HSE06 predicts that amorphous GaZnO_x with Ga/Zn = 2/1 (atomic ratio) (remark: a learned potential made the glass) has a share of the highest filled state on Ga of 2 %, a share of the highest filled state on Zn of 14 % and a share of the highest filled state on O of 83 %.